Calculations on gaseous SiH2IOCHO with ωB97X-D3(BJ) yield a net dipole moment of 1.90 D. Calculations on Si-terminated MnP-type NiSi(001) under a thin melt-quenched Al2O3 layer (overlayer of 49 atoms/nm², averaged over 2 samples, substrate cut with its top layer 0.59 Å above the next (Ni) layer, surface cell area 103 Å²) with r²SCAN (remark: a learned potential made the layer; the bare face reconstructs in this cell) yield a mean Ni–Al bond distance across the interface between added atoms and substrate of 2.54 Å, a mean Si–Al bond distance across the interface between added atoms and substrate of 2.69 Å and a mean Si–O bond distance across the interface between added atoms and substrate of 1.69 Å. Calculations on a sliding parallel H-MoTe2 bilayer (initial stacking AbA BcB, final stacking AbA CaC) (under a normal load of 1 GPa, stacking sequence read from the bottom, uppercase = anion) with rev-vdW-DF2 (remark: not checked against measurements) yield an in-plane lattice parameter a constrained to the monolayer value of 3.523 Å, a change in the electrostatic potential jump, upper minus lower vacuum of 145.5 mV, a switchable 2D sheet polarization (half the size of the change in dipole per area normal to the plane) of 0.644 pC/m, a 2D stiffness coefficient C11 of a single layer of 88.5 N/m and a 2D stiffness coefficient C12 of a single layer of 19.6 N/m. Calculations on vanadium replacing titanium in anatase (titanium dioxide) (using elemental reference phases for the atomic chemical potentials) with HSE (remark: a hybrid suits this metal reservoir poorly; not checked against measurements) yield a formation energy for E_F in the middle of the band gap of 1.84 eV, a ground-state defect charge for E_F − E_V = E_g/2 of 1 e, a defect formation energy of the +1 charge state for E_F at the valence band edge of 0.00 eV, a defect formation energy of the 0 charge state for E_F at the valence band edge of 2.09 eV and a defect formation energy of the -1 charge state for E_F at the valence band edge of 4.97 eV.